DFT results

Calculations on tetragonal (P42/nmc) HfO2 with Sr on 6.25% of the cation sites and compensating vacancies on 3.12% of the O sites, with the dopants filling adjacent cation planes in turn, normal to the polar phase's b axis (stress-free, Hf30Sr2O62 cell) with r2SCAN (remark: the same calculation in r2SCAN+rVV10 missed its lab check; the tetragonal cell is distorted, and is tetragonal only on average) yield an energy relative to the polar Pca21 phase of -9.2 meV per formula unit. Calculations on cation–anion co-doped tetragonal HfO₂ (P42/nmc) with Nb on 3.12% of cation sites and N on 1.56% of anion sites (stress-free, Hf₃₁NbO₆₃N SQS supercell, one configuration) with PBEsol (remark: the same calculation in r2SCAN+rVV10 missed its lab check) yield an energy relative to the polar Pca21 phase of 70.8 meV per formula unit. With LDA, we obtain for t-phase Hf₀.₅Zr₀.₅O₂ (P42/nmc) with 9.38% Zn (cation-site basis) and 4.69% compensating O vacancies (O-site basis) (stress-free, Zr₁₅Hf₁₄Zn₃O₆₁ SQS supercell, one configuration) (remark: the same calculation in r2SCAN+rVV10 missed its lab check; the tetragonal cell is distorted, and is tetragonal only on average) an energy relative to the polar Pca21 phase of -45.4 meV per formula unit. Calculations on P42/nmc-phase HfO₂ with 75% Zr on the cation sublattice, dopants filling neighbouring cation planes one by one, the planes normal to the c axis of the polar phase (fully relaxed Zr₂₄Hf₈O₆₄ supercell) with LDA (remark: the same calculation in r2SCAN+rVV10 missed its lab check) yield an energy relative to the polar Pca21 phase of 24.7 meV per formula unit. Calculations on Sc-substituted m-phase HfO₂ (P21/c) with a Sc cation fraction of 6.25% and a compensating O-vacancy fraction of 1.56% (stress-free, Hf₃₀Sc₂O₆₃ SQS supercell, one configuration) with PBEsol (remark: not checked against measurements) yield an energy relative to the polar Pca21 phase of -60.6 meV per formula unit. With r²SCAN+rVV10, we obtain for ZrO₂ in the orthorhombic Pbcn structure with 12.5% Sc and 12.5% Ta substitution on the cation sublattice (stress-free, Zr₂₄Sc₄Ta₄O₆₄ SQS supercell, one configuration) (remark: not checked against measurements) an energy relative to the polar Pca21 phase of 67.8 meV per formula unit. With PBEsol, we obtain for tetragonal ZrO₂ in P42/nmc with La at 3.12% and Gd at 3.12% of the cation sites and O vacancies at 1.56% of the O sites for charge neutrality (stress-free, Zr₃₀LaGdO₆₃ SQS supercell, one configuration) (remark: the same calculation in r2SCAN+rVV10 missed its lab check) an energy relative to the polar Pca21 phase of 0.0 meV per formula unit. Calculations on cation–anion co-doped tetragonal Hf₀.₅Zr₀.₅O₂ (P42/nmc) with Ga on 3.12% of cation sites and F on 1.56% of anion sites (stress-free, Zr₁₆Hf₁₅GaO₆₃F SQS supercell, one configuration) with PBEsol (remark: the same calculation in r2SCAN+rVV10 missed its lab check) yield an energy relative to the polar Pca21 phase of 37.7 meV per formula unit. Calculations on Ti-substituted Pbca HfO₂ (antipolar orthorhombic), Ti/(all cations) = 12.5% (stress-free, Hf₂₈Ti₄O₆₄ SQS supercell, one configuration) with LDA (remark: not checked against measurements) yield an energy relative to the polar Pca21 phase of -15.6 meV per formula unit. Calculations on antipolar orthorhombic (Pbca) HfO2 with Mn on 6.25% of the cation sites and compensating vacancies on 3.12% of the O sites (stress-free, one quasi-random Hf30Mn2O62 cell) with LDA (remark: not checked against measurements) yield an energy relative to the polar Pca21 phase of -16.1 meV per formula unit. Calculations on Sc/Nb co-doped tetragonal ZrO₂ (P42/nmc) with 3.12% Sc and 3.12% Nb on the cation sites (stress-free, Zr₃₀ScNbO₆₄ SQS supercell, one configuration) with r²SCAN+rVV10 (remark: this method missed its lab check) yield an energy relative to the polar Pca21 phase of 25.7 meV per formula unit. Calculations on Co-substituted m-phase ZrO₂ (P21/c) with a Co cation fraction of 3.12% and a compensating O-vacancy fraction of 1.56% (stress-free, Zr₃₁CoO₆₃ SQS supercell, one configuration) with HSE06 on r²SCAN+rVV10 geometries (remark: not checked against measurements) yield an energy relative to the polar Pca21 phase of -63.9 meV per formula unit.